Crystal	Symmetry	Case	Functional	Result
Ag2 Al1 Zn1	Pmm2	-	r2SCAN meta-GGA	states at the Fermi level 0.26 per eV per atom
Cr1 Ir1 Ni2	I-4m2	-	r2SCAN meta-GGA	states at the Fermi level per eV per atom of its element (Cr 3d) 0.80; states at the Fermi level per eV per atom of its element (Ni 3d) 0.76; states at the Fermi level per eV per atom of its element (Ir 5d) 0.61
Ce1 Rb3 Te6 Y2	C2/m	-	r2SCAN+rVV10	net magnetic moment 0.08 μB per atom
H12 I8 N4 Pd1	P2_1/m	-	r2SCAN+rVV10	energy above hull 58 meV/atom; cohesive energy 2.87 eV/atom; density 4.01 g/cm³; formation energy with spin-orbit coupling -0.340 eV/atom
Au3 In1 Sn1	P2_1/m	-	r2SCAN meta-GGA	width of hyperbolic range 0.00 eV; mean interband ε2 from 800 to 2500 nm 59
Ge2 Ta1 Zr2	P4/mbm	-	r2SCAN meta-GGA	mean interband ε2 from 800 to 2500 nm 30
KAgNpS3	Cmcm	-	HSE06 hybrid DFT	theoretical least direct gap 1.99 eV
Ga2 Ni1 Te4	P1	-	r2SCAN+rVV10	resistivity times mean free path along worst axis 799 ×10⁻¹⁶ Ω m²
Na4LiCe3S8	R-3m	-	r2SCAN meta-GGA	states at the Fermi level per eV per atom of its element (Ce 5d) 0.008; states at the Fermi level per eV per atom of its element (Ce 4f) 4.57; states at the Fermi level per eV per atom of its element (S 3p) 0.005
Sr2Ir4Sn3Bi	P-4m2	193Ir Mössbauer spectrum	r2SCAN meta-GGA	mean isomer shift against Ir metal -0.30 mm/s
B1 Ir2 Ru1 Sc1	P4/mmm	-	r2SCAN meta-GGA	permittivity at 633 nm (ε1) 17; permittivity at 633 nm (ε2) 14
antifluorite dimagnesium carbide	-	-	r2SCAN meta-GGA	elastic constant (C11) 300 GPa; elastic constant (C12) -2.5 GPa; elastic constant (C44) 61.0 GPa
Al2 Pd8 Si1	C2/m	-	r2SCAN meta-GGA	reflectance (450 nm) 50 %; reflectance (550 nm) 57 %; reflectance (633 nm) 59 %; reflectance (650 nm) 59 %
RaSr2CoO5	I4/mcm	-	r2SCAN+U	nearest neighbours (Co–O) 1.79 Å; nearest neighbours (Sr–O) 2.50 Å; nearest neighbours (Ra–O) 2.85 Å
La2Ni4Ge3Sb	P4mm	121Sb Mössbauer spectrum	r2SCAN meta-GGA	isomer shift against InSb (Sb) 1.76 mm/s; quadrupole coupling (Sb) -7.99 mm/s; field gradient Vzz (Sb) 18.2 ×10²¹ V/m²; field gradient's asymmetry (Sb) 0.00
Br2 Cl1 Cs1 Sr1	P4/mmm	-	r2SCAN+rVV10	electron density of states mass 0.38 m_e; effective density of conduction states at 300 K 5.9e+18 per cm³; distance to the next conduction band 0.58 eV; hole mass 2.0 m_e; hole density of states mass 3.7 m_e; effective density of valence states at 300 K 1.8e+20 per cm³